Calculated properties

According to DFT-HSE06, Sc2CS (R3m) (+1% biaxial strain in the (0001) plane) has a calculated E$_{g}$ (direct) of 1.444 eV.
According to DFT-HSE06, C (Fd-3m) (-1.5% uniaxial strain along [110]) has a calculated band gap of 5.25 eV. In experiments on unstrained C (diamond, Fd-3m), the band gap is 5.4 eV (0 K).
At the SG4 level, KTe (Pbam) (on the lattice of RbTe) shows a calculated E$_{g}$ (direct) of 0.812 eV.
According to DFT-HSE06, Al2PSb (R3m) (at 1 GPa) has a calculated band gap of 1.09 eV.